Simulation summary

We ran r2SCAN+rVV10 on 3-hexyne adsorbed on bare C54-TiSi2(001) (1.57 nm² cell) (remark: the adsorbed molecule has a nearly broken bond; the slab has a lower form) and found that its change in the cell's dipole moment on adsorption (positive if its positive end points outward) is 0.33 e Å, its change in work function on adsorption is -0.39 eV, its zero-point correction to the adsorption energy is -0.01 eV and its harmonic entropy of adsorption (250 °C, 1 bar) is -225 J/(mol K).
When H2O adsorbed on a full inhibitor layer of trimethoxy(propyl)silane (bound by Si(nPr)(OMe)3 → SiC5H13O2* + CH2O* + ½ H2; 2.0 per nm²) on W (110), bare (surface cell area 1.48 nm²) is calculated with r2SCAN+rVV10 (remark: the reference surface relaxed to a lower form), the change in the cell's dipole moment on adsorption (positive if its positive end points outward) is 0.10 e Å, the change in work function on adsorption is -0.12 eV, the zero-point correction to the adsorption energy is 0.13 eV and the harmonic entropy of adsorption (250 °C, 1 bar) is -163 J/(mol K).
When dicobalt hexacarbonyl tert-butylacetylene adsorbed on amorphous SiO2 with 4.1 OH per nm² (1.45 nm² cell) is calculated with r2SCAN+rVV10 (remark: one patch of a glass that a learned potential made; the slab has a lower form), the change in the cell's dipole moment on adsorption (positive if its positive end points outward) is -0.13 e Å, the zero-point correction to the adsorption energy is 0.03 eV and the harmonic entropy of adsorption (250 °C, 1 bar) is -223 J/(mol K).
When H2 adsorbed on a full inhibitor layer of benzenethiol (bound by PhSH → C6H5* + S* + ½ H2; 2.0 per nm²) on Mo (110), bare (surface cell area 1.54 nm²) is calculated with r2SCAN+rVV10, the change in the cell's dipole moment on adsorption (positive if its positive end points outward) is 0.00 e Å, the change in work function on adsorption is 0.00 eV, the zero-point correction to the adsorption energy is 0.05 eV and the harmonic entropy of adsorption (250 °C, 1 bar) is -71 J/(mol K).
We ran r2SCAN+rVV10 on H2 adsorbed on amorphous TiO2 with 4.1 OH per nm², carrying the product of O-H* + MoF6 → O-MoF5* + HF (with that O pulled off the surface in the product's settled form) (1.46 nm² cell) (remark: one patch of a glass that a learned potential made; the precursor's own reaction is doubtful; the reference surface relaxed to a lower form) and found that its change in the cell's dipole moment on adsorption (positive if its positive end points outward) is 0.00 e Å, its zero-point correction to the adsorption energy is 0.03 eV and its harmonic entropy of adsorption (250 °C, 1 bar) is -48 J/(mol K).
When tetrakis(dimethylamido)molybdenum adsorbed on amorphous MoO₃ slab with a surface OH density of 4.1 per nm², modeling the native oxide on molybdenum (surface cell area 1.46 nm²) is calculated with r2SCAN+rVV10 (remark: one patch of a glass that a learned potential made), the change in the cell's dipole moment on adsorption (positive if its positive end points outward) is 1.50 e Å, the zero-point correction to the adsorption energy is 0.15 eV and the harmonic entropy of adsorption (250 °C, 1 bar) is -226 J/(mol K).
When RuO4 adsorbed on (3 NH₂ + 1 NH₃) per 4 top Al atoms on AlN(0001) (surface cell area 1.00 nm²) is calculated with r2SCAN+rVV10 (remark: the polar slab has an unscreened field), the change in the cell's dipole moment on adsorption (positive if its positive end points outward) is -0.27 e Å, the zero-point correction to the adsorption energy is 0.01 eV and the harmonic entropy of adsorption (250 °C, 1 bar) is -135 J/(mol K).
We ran r2SCAN+rVV10 on H2 adsorbed on a full inhibitor layer of butylphosphonic acid (bound by BuPO3H2 + OH* → PC4H10O3* + H2O; 5.4 per nm²) on amorphous Al₂O₃ surface bearing 7.2 OH groups per nm² (surface cell area 1.11 nm²) (remark: one patch of a glass that a learned potential made; the reference surface relaxed to a lower form; the slab has a lower form) and found that its change in the cell's dipole moment on adsorption (positive if its positive end points outward) is -0.01 e Å, its zero-point correction to the adsorption energy is 0.06 eV and its harmonic entropy of adsorption (250 °C, 1 bar) is -71 J/(mol K).
We ran r2SCAN+rVV10 on GeH4 adsorbed on 2×1 reconstruction of the Si₀.₅Ge₀.₅ (100) surface terminated with one chlorine per dimerized atom (surface cell area 1.22 nm²) (remark: one random arrangement of the alloy) and found that its change in the cell's dipole moment on adsorption (positive if its positive end points outward) is -0.01 e Å, its zero-point correction to the adsorption energy is 0.02 eV and its harmonic entropy of adsorption (250 °C, 1 bar) is -97 J/(mol K).
We ran r2SCAN+rVV10 on (cyclopentadienyl)trimethoxohafnium adsorbed on amorphous HfO₂ surface bearing 6.7 OH groups per nm² (surface cell area 1.19 nm²) (remark: one patch of a glass that a learned potential made) and found that its change in the cell's dipole moment on adsorption (positive if its positive end points outward) is 0.21 e Å, its zero-point correction to the adsorption energy is 0.18 eV and its harmonic entropy of adsorption (250 °C, 1 bar) is -324 J/(mol K).
When bis(dimethylamino)dimethylsilane adsorbed on Cu (111), bare (surface cell area 0.88 nm²) is calculated with r2SCAN+rVV10, the change in the cell's dipole moment on adsorption (positive if its positive end points outward) is 0.92 e Å, the change in work function on adsorption is -1.89 eV, the zero-point correction to the adsorption energy is 0.04 eV and the harmonic entropy of adsorption (250 °C, 1 bar) is -223 J/(mol K).
We ran r2SCAN+rVV10 on triethylaluminium adsorbed on amorphous Si₃N₄ surface with 4.3 NH₂ nm⁻² and 4.3 NH nm⁻² (surface cell area 1.16 nm²) (remark: one patch of a glass that a learned potential made; the slab has a lower form) and found that its change in the cell's dipole moment on adsorption (positive if its positive end points outward) is -0.69 e Å, its zero-point correction to the adsorption energy is 0.08 eV and its harmonic entropy of adsorption (250 °C, 1 bar) is -219 J/(mol K).
When MoO2Cl2 adsorbed on OH-terminated a-WO₃ (4.1 OH/nm²) as a model for tungsten native oxide (surface cell area 1.46 nm²) is calculated with r2SCAN+rVV10 (remark: one patch of a glass that a learned potential made), the change in the cell's dipole moment on adsorption (positive if its positive end points outward) is -0.28 e Å, the zero-point correction to the adsorption energy is 0.02 eV and the harmonic entropy of adsorption (250 °C, 1 bar) is -171 J/(mol K).
We ran r2SCAN+rVV10 on aniline adsorbed on Co native oxide surface model: wurtzite CoO(0001), 5.7 OH/nm², all bridging (surface cell area 1.40 nm²) (remark: includes a rearrangement of the surface) and found that its change in the cell's dipole moment on adsorption (positive if its positive end points outward) is 0.09 e Å, its zero-point correction to the adsorption energy is 0.05 eV and its harmonic entropy of adsorption (250 °C, 1 bar) is -189 J/(mol K).
We ran r2SCAN+rVV10 on butanethiol adsorbed on Cu₂O(100) with 5.6 bridging OH/nm² (model of native copper oxide) (surface cell area 1.43 nm²) and found that its change in the cell's dipole moment on adsorption (positive if its positive end points outward) is -0.02 e Å, its zero-point correction to the adsorption energy is 0.03 eV and its harmonic entropy of adsorption (250 °C, 1 bar) is -175 J/(mol K).
We ran r2SCAN+rVV10 on bis(cyclopentadienyl)dihydridomolybdenum adsorbed on bare Ru(0001) (1.01 nm² cell) (remark: crowded by its periodic images; the adsorbed molecule has a nearly broken bond) and found that its change in the cell's dipole moment on adsorption (positive if its positive end points outward) is 0.88 e Å, its change in work function on adsorption is -1.61 eV, its zero-point correction to the adsorption energy is -0.17 eV and its harmonic entropy of adsorption (250 °C, 1 bar) is -194 J/(mol K).
We ran r2SCAN+rVV10 on H2 adsorbed on Si(100)-(2×1), with one H on each dimer atom, carrying the product of Si-H* + RuCpEt(CO)2 → Si-RuEt(CO)2* + CpH (1.18 nm² cell) (remark: includes a rearrangement of the surface) and found that its change in the cell's dipole moment on adsorption (positive if its positive end points outward) is 0.68 e Å, its zero-point correction to the adsorption energy is 0.13 eV and its harmonic entropy of adsorption (250 °C, 1 bar) is -121 J/(mol K).
When bis(cyclopentadienyl)dihydridomolybdenum adsorbed on bare Pt(111) (1.07 nm² cell) is calculated with r2SCAN+rVV10 (remark: its electronic state is in doubt; the adsorbed molecule has a nearly broken bond), the change in the cell's dipole moment on adsorption (positive if its positive end points outward) is 1.16 e Å, the change in work function on adsorption is -1.97 eV, the zero-point correction to the adsorption energy is -0.04 eV and the harmonic entropy of adsorption (250 °C, 1 bar) is -212 J/(mol K).
When hexafluoroacetylacetone (enol) adsorbed on clean TiN(100) (surface cell area 1.16 nm²) is calculated with r2SCAN+rVV10, the change in the cell's dipole moment on adsorption (positive if its positive end points outward) is -0.86 e Å, the change in work function on adsorption is 1.30 eV, the zero-point correction to the adsorption energy is -0.02 eV and the harmonic entropy of adsorption (250 °C, 1 bar) is -217 J/(mol K).